Computed values

HfCp2Cl2 adsorbed on Mo(110), with half a layer of O in threefold hollows (2×1), molecularly adsorbed at 0.89 per nm²; r2SCAN+rVV10; d<sub>min</sub>(Cl_ads-Mo_surf): 2.62 Å; d<sub>min</sub>(Hf_ads-O_surf): 2.15 Å; largest Hf-Cl bond length change upon adsorption: 0.387 Å; largest Hf-C bond length change upon adsorption: 0.063 Å